DFT results

4H-silicon carbide, beryllium–aluminum complex (Be<sub>Si</sub>–Al<sub>Si</sub>), 4H polytype, charge 0, spin 1/2, on the hexagonal site of Si and the quasi-cubic site of Si, about Cs symmetry, nucleus: Si with 4 C at 1.87 to 1.90 Å, 1.87 Å from the atom with the most spin, mean of 2 alike, the higher in isotropic coupling's size of 2 such by HSE06 (remark: the ground state is unsure; may be spin-contaminated; the isotropic part lacks core polarization) -> ²⁹Si a<sub>iso</sub> 20.0 MHz, anisotropic ²⁹Si hyperfine constant b (A∥ = a + 2b) 0.50 MHz
diamond cubic silicon (Fd-3m), oxygen–selenium complex (O<sub>i</sub>–Se<sub>Si</sub>), charge +1, spin 1/2, about Cs symmetry, nucleus: Si with 4 Si at 2.35 to 2.37 Å, 5.82 Å from the atom with the most spin, mean of 2 alike by DD-PBE0 on HSE06 geometries (remark: probably depends on the cell's size; the isotropic part lacks core polarization) -> ²⁹Si a<sub>iso</sub> -17.9 MHz, anisotropic ²⁹Si hyperfine constant b (A∥ = a + 2b) -0.52 MHz